First-principles data

Calculations on Al₃O₄ (space group C2/m) with DFT-r2SCAN yield an E_f of -3.10 eV/atom.

With r2SCAN+rVV10, we obtain for LaNbS₄ (space group Pc) an E_f of -1.60 eV/atom.

With DFT-r2SCAN, we obtain for PbTiO₃ (space group Pbcm) an E_f of -2.49 eV/atom. As measured, PbTiO3 (macedonite, P4mm) has a formation enthalpy of -1198.7 kJ/mol (298.15 K).

Calculations on TiMoSi2 (space group Pmc21) with DFT-r2SCAN yield an E_f of -0.57 eV/atom.

Calculations on Zn₃Ge₃N₄ (space group P1) with DFT-r2SCAN yield an E_f of -0.19 eV/atom.

Calculations on HgGaAsPo (space group P3m1) with DFT-r2SCAN yield an E_f of -0.10 eV/atom.

With DFT-r2SCAN, we obtain for LuMoGe (space group Cmcm) an E_f of -0.38 eV/atom.

Calculations on WS4 (space group Pc) with r2SCAN+rVV10 yield an E_f of -0.20 eV/atom.

Calculations on Hf₂CO₂ (space group P2₁/m) with r2SCAN+rVV10 yield an E_f of -2.71 eV/atom.

Calculations on Ba2CaMnSe4 (space group Pnma) with DFT-r2SCAN yield an E_f of -1.98 eV/atom.

Calculations on LuCo (space group Pm3̄m) with DFT-r2SCAN yield an E_f of -0.20 eV/atom.

With DFT-r2SCAN, we obtain for Zr₆Si (space group Fmmm) an E_f of -0.32 eV/atom.

With r2SCAN+rVV10, we obtain for Mg₂MoSe₃ (space group P1̄) an E_f of -1.06 eV/atom.

With DFT-HSE06, we obtain for NaCaOsReO₆ (space group P2₁) an E_f of -1.73 eV/atom.

Calculations on ScNi₃H (space group Pm3̄m) with DFT-r2SCAN yield an E_f of -0.34 eV/atom.

Calculations on B5C2 (space group C2) with DFT-r2SCAN yield an E_f of -0.06 eV/atom.

Calculations on AgMg2(PO4)2 (space group P21/c) with DFT-r2SCAN yield an E_f of -2.37 eV/atom.

With r2SCAN+U, we obtain for CoTa₂O₆ (space group Pbcn) an E_f of -2.81 eV/atom.

Calculations on Sr₂V₂O₅ (space group Pnma) with r2SCAN+U yield an E_f of -2.81 eV/atom.

Calculations on ordered AlAs₀.₈P₀.₂ (space group I4̄) with r2SCAN+rVV10 yield an E_f of -0.63 eV/atom.

Calculations on BiFe₃O₆ (space group P6₃/mcm) with r2SCAN+U+rVV10 yield an E_f of -1.30 eV/atom.

With r2SCAN+rVV10, we obtain for YIn2N3 (space group Cmc21) an E_f of -0.69 eV/atom.

Calculations on NbOF (space group P1̄) with DFT-r2SCAN yield an E_f of -2.71 eV/atom.

Calculations on YCu5S4 (space group P-1) with r2SCAN+rVV10 yield an E_f of -0.74 eV/atom.

Calculations on SrSc₂SiO₆ (space group P4/nmm) with DFT-r2SCAN yield an E_f of -3.24 eV/atom.

Calculations on Bi₃O₄ (space group P1) with r2SCAN+rVV10 yield an E_f of -1.24 eV/atom.

Calculations on tetragonal PtO with DFT-r2SCAN yield an E_f of -0.40 eV/atom. As measured, it has a formation enthalpy of -71.6 kJ/mol (298 K).

With DFT-PBEsol, we obtain for Z-phase CrTaN an E_f of -0.90 eV/atom.

Calculations on Ti₂CrGe (space group F4̄3m) with DFT-r2SCAN yield an E_f of -0.34 eV/atom.

With r2SCAN+rVV10, we obtain for NiCuAuSe (space group P2₁/m) an E_f of -0.15 eV/atom.

With r2SCAN+rVV10, we obtain for PNTe (space group P1) an E_f of -0.15 eV/atom.

With DFT-r2SCAN, we obtain for Cu₂Ti₂O₅ (space group C2/m) an E_f of -2.36 eV/atom.